Q: What does DD-RSH-CAM give for Ga-site Ge in GaAs (remark: this method missed its lab check)?
A: The max. stable charge state q is 1 e and the minimum stable charge q_min is 0.00 e.

Q: What does RPBE-D3//r²SCAN+rVV10 give for GaMe3 adsorbed on fluorinated monoclinic HfO2(001), with 7.6 bridging F per nm² (non-dissociative adsorption, θ = 0.95 nm⁻²) (remark: not checked against measurements; one of several forms of this termination; the surface is metastable, as it has a lower form)?
A: The energy of adsorption, negative when adsorption is favorable is -0.67 eV.

Q: What does scalar-relativistic LDA give for a two-atom system of uncharged F and Fe in free space (lowest-lying state found, central collision (b = 0), energy in the centre-of-mass frame) (remark: not checked against measurements)?
A: The distance of closest approach r0 at E = 1000 eV is 0.3908 Å and the distance of closest approach r0 at E = 3000 eV is 0.2451 Å.

Q: What does r²SCAN on r²SCAN+rVV10 geometries give for the reaction Al-O + HF → Al-F + H-O of one molecule with one Al-O bond in amorphous Al2O3 (at the bond with the lowest transition state found) (remark: barely checked against measurements; a learned potential made the glass; probably about 0.2 eV too low, to judge by coupled cluster on molecules; the search is unsure in glasses with a metal; the molecule may have easier ways to react; includes the molecule's move from another atom, where it may react more easily)?
A: The activation energy relative to the molecule's lowest-energy state next to the bond is 0.04 eV.

Task: estimate the LAK on r²SCAN geometries result for a Zn atom (bonded to 4 O; to 5 O without the defect; 2.44 Å from the defect) at interstitial H (charge -1; as H on metal; nearest metals Ga at 1.8 Å, In at 2.0 Å, Zn at 2.4 Å, In at 2.5 Å and Ga at 2.8 Å) in amorphous In-Ga-Zn oxide (In:Ga:Zn = 3:2:1) (remark: such values missed their lab check; a learned potential made the glass; usually not the lowest form at this charge; includes a lasting rearrangement of the glass).
Answer: zinc-67 quadrupolar coupling C_Q -20.6 MHz

Q: What does DD-PBE0 on HSE06 geometries give for a Ru interstitial in Si (charge 0, spin 1, about Td symmetry, nucleus: Si with 4 Si at 2.35 to 2.39 Å and 1 Ru at 2.74 Å, 2.74 Å from the atom with the most spin, mean of 6 alike) (remark: the isotropic part lacks core polarization)?
A: The isotropic hyperfine constant a(²⁹Si) is 0.22 MHz and the silicon-29 dipolar hyperfine coupling constant (A∥ − A_iso)/2 is 0.58 MHz.

Q: What does transition-state theory on ωB97M(2)//PBE0-D3(BJ) give for the gas-phase reaction Sb(OtBu)3 → Sb(OH)(OtBu)2 + Me2C=CH2 (remark: not checked against measurements)?
A: The base-10 logarithm of the high-pressure limiting rate constant (in s⁻¹) at 200 °C is -11.3, the base-10 logarithm of the high-pressure limiting rate constant (in s⁻¹) at 300 °C is -6.8 and the base-10 logarithm of the high-pressure limiting rate constant (in s⁻¹) at 400 °C is -3.7.

Task: estimate the r²SCAN-D4/SMD//B3LYP-D4 with 12 explicit outer waters result for [Fe(H2O)6]³⁺ + C2H4N4 ⇌ [Fe(C2H5N4)(OH)(H2O)4]³⁺ + H2O in water (ligand, in any protonation state: 3-amino-1,2,4-triazole) (remark: the same calculation in ωB97M-V/SMD missed its lab check; the method's mean absolute error on like measurements is 1.9 log units).
Answer: decadic logarithm of the complexation constant at 25 °C 2.3

Task: estimate the LAK on r²SCAN geometries result for an O atom (bonded to 1 In, 1 Ga and 1 Zn; 3.56 Å from the defect) at an O vacancy (charge 0; the missing O was bonded to 2 In, 1 Ga and 1 Zn; nearest metals Ga at 1.5 Å, Zn at 2.2 Å, In at 2.3 Å, In at 2.8 Å and Ga at 3.3 Å) in non-crystalline InGaZnO4 formed by cooling at 270 kelvin per picosecond (remark: such values missed their lab check; a learned potential made the glass).
Answer: ¹⁷O C_Q 4.68 MHz

Task: estimate the HISS result for a H interstitial neighboring Si-site Mg in alpha-quartz SiO2 (M_tot = 1 μ_B at q = 0, M_tot = 0 μ_B at q = -1) (remark: such values missed their lab check).
Answer: vertical transition energy for radiative electron capture, initial charge state 0 4.57 eV, E_opt (vertical), electron photoionization to the conduction band from charge -1 7.85 eV, Eem for hole capture at q = -1 (vertical, if radiative) 1.13 eV and vertical absorption energy for exciting a valence band electron to the defect at charge 0 4.40 eV

Q: What does HSE06 on r²SCAN geometries give for an In atom (bonded to 6 O at 2.04 to 2.54 Å) in amorphous In-Ga oxide (In:Ga = 3:1) (defect-free, quenched sample 3) (remark: such values missed their lab check, which had only other elements; a learned potential made the glass)?
A: The nuclear quadrupole interaction constant C_Q(¹¹⁵In) is -399 MHz.

Task: estimate the transition-state theory on rev-vdW-DF2//r²SCAN+rVV10 (no better than guessing on published processes) result for the initial uptake of HfCl4 after the inhibitor trimethoxy(propyl)silane (100 Pa; a full layer wherever it stays) on Cu2O(100) with 5.6 bridging OH per nm² (a model of copper's native oxide) versus amorphous SiO2 with 4.1 OH per nm² (precursor at 10 Pa) (remark: this method missed its lab check on sticking probabilities; first steps on ideal surfaces, not a film's selectivity; one patch of a glass that a learned potential made; the slab has a lower form; this approach missed its lab check on selectivity).
Answer: log10 of the uptake rate ratio, surface-oxidized Cu versus SiO2, 150 °C 0.0, log10 of the uptake rate ratio, surface-oxidized Cu versus SiO2, 250 °C 0.3 and log10 of the uptake rate ratio, surface-oxidized Cu versus SiO2, 350 °C 0.7

Q: What does ωB97X-D3(BJ) give for gaseous Al(CH3CH(CH3)O)(OSiH3)(CH3)?
A: The total dipole moment is 0.50 D.

Q: What does RPBE-D3//r²SCAN+rVV10 give for HCl on an AlN(10-10) slab terminated by one NH2 per top Al atom and one H per top N atom (non-dissociative adsorption, θ = 1.08 nm⁻²) (remark: not checked against measurements; at best metastable, as a reacted form is lower in r2SCAN+rVV10)?
A: The energy of adsorption, negative when adsorption is favorable is -0.17 eV.

Task: estimate the LAK on r²SCAN geometries result for an O atom (bonded to 1 In, 1 Ga and 1 Zn; 1.77 Å from the defect) at interstitial H (charge -1; as a hydroxyl; nearest metals Zn at 2.4 Å, Zn at 2.5 Å, In at 2.6 Å, In at 2.8 Å and In at 3.0 Å) in a-In–Ga–Zn–O with cation ratio In:Ga:Zn = 2:1:1 (remark: such values missed their lab check; a learned potential made the glass; metals trap two of the electrons, and in HSE06 such forms are almost never as stable as charge +1).
Answer: ¹⁷O C_Q 3.37 MHz

Task: estimate the DD-RSH-CAM result for Be on Ti's site in anatase TiO2 [I41/amd] (remark: this charge state isn't settled).
Answer: dNN(Be–O) at q = +4 1.53 Å, displacement of Be from the lattice site in charge state +4 0.83 Å, dNN(Be–O) at q = +1 1.60 Å, displacement of Be from the lattice site in charge state +1 0.75 Å, dNN(Be–O) at q = -2 1.55 Å and displacement of Be from the lattice site in charge state -2 0.92 Å

Task: estimate the transition-state theory on optB88-vdW//r²SCAN+rVV10 result for the reaction Hf(MeCp)2Me2 → C14H19Hf* + H* (by C-H scission; Hf(MeCp)2Me2 = dimethylbis(methylcyclopentadienyl)hafnium) at a full inhibitor layer of aniline (bound by aniline → C6H6N* + ½ H2; 2.0 per nm²), less one molecule per cell, on pristine W(110) (surface cell area 1.48 nm², p = 10 Pa) (remark: not checked against measurements; an unconfirmed saddle; with estimated vibrations).
Answer: log₁₀ of the net reaction rate per surface site (s⁻¹) at 150 °C, side reactions ignored 4.1, log₁₀ of the net reaction rate per surface site (s⁻¹) at 250 °C, side reactions ignored 3.8 and log₁₀ of the net reaction rate per surface site (s⁻¹) at 350 °C, side reactions ignored 3.0

Task: estimate the CCSD(T)//ωB97X-D3(BJ) result for gaseous Co(allyl) (name: (allyl)cobalt) (remark: not checked against measurements; a ground state's spin is unsure).
Answer: adiabatic electron affinity (EA_a) 0.78 eV and vertical detachment energy (VDE) of the anion 0.94 eV

Q: What does r2SCAN meta-GGA give for N-site Ru in NbN [P-6m2]?
A: The Bader charge on Ru is -0.95 e, the local magnetic moment on Ru is 0.0 μ_B, the defect relaxation volume is 15.6 Å3, the shortest Ru-Nb interatomic distance is 2.30 Å and the shortest Ru-N interatomic distance is 2.63 Å.

Task: estimate the r2SCAN meta-GGA result for a freestanding [110]-oriented nanowire, 0.78 nm in diameter, of Ag [Fm-3m] (periodic cell of 8 atoms, current parallel to the wire at 300 K, weighted by atomic-sphere projections).
Answer: fraction of the ballistic conductance carried by undercoordinated atoms 87.0 %

Q: What does r²SCAN+rVV10//rev-vdW-DF2 give for the deposition of solid Ru from Ru(CH2CHCHCH2)(CO)3 vapor and 4/3 equiv of HCHO gas with release of 2 C2H2, 13/3 CO and 7/3 H2 as gases (remark: this method missed its lab check, putting depositions too far uphill)?
A: The electronic energy of reaction is 8.11 eV, the free energy of reaction, ΔGr, at 200 °C and a partial pressure of 1 bar for each gas is 3.06 eV, the free energy of reaction, ΔGr, at 300 °C and a partial pressure of 1 bar for each gas is 2.17 eV and the free energy of reaction, ΔGr, at 400 °C and a partial pressure of 1 bar for each gas is 1.27 eV.

Task: estimate the r2SCAN meta-GGA result for the 12 non-hydroxyl O atoms (those within 4 Å of the defect) at interstitial H (charge -1; as a hydroxyl; nearest metals Ga at 2.3 Å, In at 2.5 Å, In at 2.8 Å, In at 3.1 Å and In at 3.4 Å) in amorphous In-Ga mixed oxide with a molar In-to-Ga ratio of 1:1 (remark: not checked against measurements; a learned potential made the glass; metals trap two of the electrons, and in HSE06 such forms are almost never as stable as charge +1; includes a lasting rearrangement of the glass; without the cell's charged background, about 0.2 eV higher per unit of positive charge).
Answer: mean O 1s binding energy shift in the initial-state approximation, relative to the same atoms without the defect 0.04 eV

Task: estimate the B3LYP-D4/C-PCM result for the second transition state in the aqueous oxidation of the Ge-H bond of Ge(GeH3)2F-H (a cluster model of germanium) by H2O2 (3 further explicit waters, etchant at 1 mol/L, multistep oxidation; at this point: H-O forms, Ge-H breaks and O-O breaks).
Answer: distance between the central Ge and the leaving H 1.618 Å and abs(ν_imag) 736 cm-1

Task: estimate the PBEsol ΔSCF on HSE06 geometries result for a Si atom (bonded to 4 O at 1.57 to 1.81 Å; 2.9 Å from the defect's centre; 2.5 Å into the amorphous SiO2 from the interface at the Ga face (0001) of GaN) at an O vacancy (charge +2; 1.2 Å into the amorphous SiO2 from the interface at the Ga face (0001) of GaN) in a stack of SiO2 on the polar faces of GaN (remark: atoms' shifts narrowly missed their lab check; one small model of the interface; atoms move off their sites; the frozen core made Si's shifts 12% too large in test molecules).
Answer: Si 2p BE shift vs. the same atom without the defect 1.91 eV, initial-state Si 2p binding energy shift relative to the same atom in the defect-free structure 1.86 eV and screening part of the defect-induced Si 2p core-level shift (same atom, with vs. without the defect) 0.05 eV